Calculated properties

Compound & Case & Functional & Remark & Result \\
\hline
ZrO$_{2}$, tetragonal, S.G. P42/nmc, cation sites 3.12% Ca and 3.12% Mo & stress-free, one quasi-random Zr30CaMoO64 cell & r2SCAN+rVV10 & - & mean Born effective charge of Ca 2.53 e; mean Born effective charge of Zr 5.46 e; mean Born effective charge of Mo 5.74 e; mean Born effective charge of O -2.69 e \\
Ca-doped polar orthorhombic ZrO$_{2}$ (Pca2₁) with Ca on 9.38% of cation sites and charge-compensating vacancies on 4.69% of O sites & stress-free, one quasi-random Zr29Ca3O61 cell & r2SCAN+rVV10 & the polar phase is strongly distorted & mean Born effective charge of Ca 2.54 e; mean Born effective charge of Zr 5.28 e; mean Born effective charge of O -2.63 e \\